1. BaSrHf2O6 in P4/mmm, -1.6% equibiaxial strain in (110): PBEsol strain energy per atom 7.586 meV atom⁻¹, average in-plane stress (tensile positive) -6.471 GPa
2. Cu2ZnSnS3Se in P1, +3.6% uniaxial strain along [010]: r2SCAN strain energy per atom 4.405 meV atom⁻¹, uniaxial stress (+ tensile, − compressive) 1.980 GPa
3. MoS2, sheet, +1.5% biaxial strain in its plane: REBO (force field) strain energy per atom 7.929 meV atom⁻¹, average in-plane stress σ_2D (+ tensile, − compressive) 2.842 N/m
4. InSb-I, +1.5% equibiaxial strain in (001): PBEsol strain energy per atom 2.183 meV atom⁻¹, average in-plane stress (tensile positive) 0.832 GPa